Computed values

We ran vdW-DF-C09 on triclinic Cl2I2PbSr (P-1, #2) and found that its lowest zone-centre optic mode frequency (negative when imaginary) is 28.10 1/cm.
When trigonal CdIn2Ni9 (P-3m1, #164) (using the Pt9CdIn2 cell parameters) is calculated with MACE-MPA-0 (machine-learned potential), the lowest zone-centre optic mode frequency (negative when imaginary) is -90.73 1/cm.